Os3CoAs8 [P2/m]
functional: r²SCAN
net magnetic moment μ: 0.00 Bohr magnetons per atom

NiAgCs2F6 [C2/m]
functional: r²SCAN+U
net magnetic moment μ: 0.10 Bohr magnetons per atom

NaOH [Pnma]
functional: r²SCAN+rVV10
net magnetic moment μ: 0.00 Bohr magnetons per atom

MnAgCs2Cl5 [Pmn21]
functional: r²SCAN
net magnetic moment μ: 0.00 Bohr magnetons per atom

Ba2SrTi3O9 [Cmc21]
functional: r²SCAN
net magnetic moment μ: 0.00 Bohr magnetons per atom

TlAuLi2 [F-43m]
functional: GGA-PBE
net magnetic moment μ: 0.00 Bohr magnetons per atom

Ca2CoTeO6 [P21/c]
functional: r²SCAN+rVV10
net magnetic moment μ: 0.00 Bohr magnetons per atom

Ir3Ru [I4/mmm]
functional: r²SCAN
net magnetic moment μ: 0.00 Bohr magnetons per atom